Simulation summary

- Tl2HfSe3 (P2_1/m, #11): r²SCAN and r²SCAN+rVV10 electronic permittivity 9.29, ionic permittivity 16.5, refractive index 3.05, birefringence 0.117, reflectance below the gap 0.256, electronic polarisability 29.2 Å³ per formula unit
- Nd3TaO7 (C222_1, #20): DFT-HSE06 electronic permittivity 4.08, refractive index 2.02, birefringence 0.034, reflectance below the gap 0.114, electronic polarisability 19.5 Å³ per formula unit
- ZnGa2SiAs4 (I-42m, #121): DFT-r2SCAN electronic permittivity 11.3, ionic permittivity 1.87, refractive index 3.36, birefringence 0.020, reflectance below the gap 0.293, electronic polarisability 32.7 Å³ per formula unit
- Sr3Sc2MoO9 (C2/m): DFT-HSE06 electronic permittivity 4.41, refractive index 2.10, birefringence 0.021, reflectance below the gap 0.126, electronic polarisability 24.8 Å³ per formula unit